DFT results

Crystal, Space group, Functional, m_e* [m₀]
HfZrGeSi3N8, Pm, optB88-vdW, 1.01